V6FeIr [Pm-3] | DFT-PBEsol | bulk modulus: 247 GPa
Sn<sub>6</sub>CuCo<sub>3</sub> [P3m1, trigonal] | MACE-MPA-0 (machine-learned potential) | bulk modulus: 92 GPa
IrLaSb [P-62m, hexagonal] | DFT-PBEsol | bulk modulus: 118 GPa
LaFAt<sub>2</sub> [R3m, rhombohedral] | PET-MAD-S 1.6+D3(BJ) (machine-learned potential) | bulk modulus: 27 GPa
CuAg<sub>3</sub> [P4/nmm, tetragonal] | SevenNet-0 (machine-learned potential) | bulk modulus: 94 GPa
PdPtCo<sub>2</sub> [P4/nmm, tetragonal] | EAM (force field) | bulk modulus: 203 GPa
PdSr<sub>3</sub>Ba [Pm-3m, cubic] | DFT-PBEsol | bulk modulus: 20 GPa
BiAu<sub>3</sub>Mg<sub>4</sub> [R-3m, rhombohedral] | MACE-MPA-0 (machine-learned potential) | bulk modulus: 56 GPa
Hg<sub>2</sub>MgSSe<sub>2</sub> [P1, triclinic] | DFT-PBEsol | bulk modulus: 52 GPa
Al<sub>2</sub>InC [C2/m, monoclinic] | DFT-r2SCAN | bulk modulus: 104 GPa
Hg<sub>4</sub>ZnMgSe<sub>6</sub> [Cm, monoclinic] | N12 | bulk modulus: 48 GPa
Au<sub>2</sub>Pd<sub>6</sub>Zr [C2/m, monoclinic] | SevenNet-0 (machine-learned potential) | bulk modulus: 155 GPa
WV<sub>2</sub> [Fd-3m, cubic] | PET-OMat-S (machine-learned potential) | bulk modulus: 225 GPa
Mg6SSe5 [C2/m] | N12 | bulk modulus: 66 GPa
Y<sub>2</sub>Sc<sub>2</sub>CSn<sub>2</sub> [I4/mmm, tetragonal] | MACE-MPA-0 (machine-learned potential) | bulk modulus: 77 GPa
Al<sub>2</sub>Fe<sub>3</sub>Ge [P6<sub>3</sub>/mmc, hexagonal] | SevenNet-0 (machine-learned potential) | bulk modulus: 175 GPa
Mo<sub>2</sub>V<sub>3</sub> [R-3m, rhombohedral] | PET-MAD-S 1.6 (machine-learned potential) | bulk modulus: 176 GPa
Al<sub>4</sub>CuPdY<sub>2</sub> [Amm2, orthorhombic] | PET-OMAD-S (machine-learned potential) | bulk modulus: 88 GPa
ordered MgSe<sub>0.125</sub>Te<sub>0.875</sub> [Pmm2, orthorhombic] | B3LYP | bulk modulus: 36 GPa
Ag<sub>3</sub>Cu<sub>2</sub>Sc [Imm2, orthorhombic] | PET-MAD-S 1.6 (machine-learned potential) | bulk modulus: 91 GPa
ZnMgSiO<sub>4</sub> [Cm, monoclinic] | rigid-ion Morse (force field) | bulk modulus: 119 GPa
Ca<sub>6</sub>SeTe<sub>2</sub>S<sub>3</sub> [C2, monoclinic] | SOGGA11 | bulk modulus: 43 GPa
ordered Hf<sub>0.625</sub>Zr<sub>0.375</sub>N [P2/m, monoclinic] | SevenNet-l3i5 (machine-learned potential) | bulk modulus: 255 GPa
Hf<sub>2</sub>MgO<sub>5</sub> [Cmcm, orthorhombic] | MACE-MPA-0 (machine-learned potential) | bulk modulus: 133 GPa